DFT results

Q: What does one-shot HSE06 on r2SCAN+rVV10 orbitals and geometries give for an unsupported 6-cation-layer slab model of the brookite TiO2 (001) surface (planes indexed in a 9.2 Å × 5.4 Å × 5.1 Å cell, 3 O → 2 N exchanges at a coverage of 1 per 50 Å² cell on each face) (remark: not checked against measurements; these methods wrongly put other TiO2 phases below rutile)?
A: The ΔE_f with respect to the bulk rutile (P42/mnm) phase and free NH3 and H2O at 0 K is 549.5 meV per cation and the energy of the parent bulk crystal relative to bulk rutile (P42/mnm) is -42.7 meV per cation.